Task: estimate the rev-vdW-DF2 with spin-orbit coupling result for 1L AlSe (GaSe type) on polar 1L Ga2Se3 (α-In2Se3 type) ((1×1)/(1×1) supercell, polar-layer lattice strained to fit, out-of-plane dipole of the polar layer away from the GaSe-type AlSe on its sixfold side) (remark: not checked against measurements).
Answer: conduction band offset (GaSe-type AlSe's edge minus the polar layer's) 0.948 eV and conduction band edge of GaSe-type AlSe relative to the vacuum below the polar layer -2.992 eV